First-principles data

the transition state for diffusion of N into the Si-terminated NbSi2(10-12) surface, the most weakly bound atom of an adsorbed layer of 9.8 N atoms/nm² (10 per cell), with the others left on the surface, between its most stable site up to 2.15 Å deep and that 2.15 to 4.3 Å deep | rev-vdW-DF2 (remark: the layer reconstructs the surface, and other reconstructions may be lower) | frequency ν of the softer of the two N vibrations perpendicular to the diffusion path, host held fixed: 470 cm⁻¹ | frequency ν of the stiffer of the two N vibrations perpendicular to the diffusion path, host held fixed: 649 cm⁻¹
the transition state for diffusion of N into the Sc-terminated ScSi(010) surface, axes c < a < b, 1.7 N atoms/nm², between its most stable site up to 2.15 Å deep and that 2.15 to 4.3 Å deep | rev-vdW-DF2 | frequency ν of the softer of the two N vibrations perpendicular to the diffusion path, host held fixed: 408 cm⁻¹ | frequency ν of the stiffer of the two N vibrations perpendicular to the diffusion path, host held fixed: 558 cm⁻¹
single N atom inserted into amorphous Al60Ti40, in one cell, at the highest saddle of the easiest endless path, with nearby atoms Al 1.90, Al 1.95, Ti 1.95, Ti 2.18 Å away | DFT-r2SCAN (remark: a learned potential made the glass; no mode is imaginary here, as the unstable one also moves the host) | vibrational frequency ν_min of N (lowest of 3 modes, fixed host): 132 cm⁻¹ | ν2 of N (fixed host, ν1 ≤ ν2 ≤ ν3): 447 cm⁻¹ | highest of the three N vibrational frequencies with host atoms fixed: 572 cm⁻¹
the transition state for diffusion of N into the Si/Ti-terminated Ti5Si3(0001) surface, 2.1 N atoms/nm², between its most stable site on the surface and that up to 2.15 Å deep | rev-vdW-DF2 | frequency ν of the softer of the two N vibrations perpendicular to the diffusion path, host held fixed: 371 cm⁻¹ | frequency ν of the stiffer of the two N vibrations perpendicular to the diffusion path, host held fixed: 693 cm⁻¹